## TaMoO5 (tantalum molybdenum oxide) (C2/c, no. 15)
r2SCAN+U+rVV10 results
net moment: 0.00 μB per atom

## Sc2Zr intermetallic (C2/m, no. 12)
r2SCAN meta-GGA results
remark: the magnetic order is undecided
net moment: 0.20 μB per atom

## Al2GeO5 (Cmcm)
HSE06 hybrid DFT results
net moment: 0.00 μB per atom

## Ac2MnO5 (actinium manganese oxide) (Pnma, no. 62)
r2SCAN+rVV10 results
net moment: 0.00 μB per atom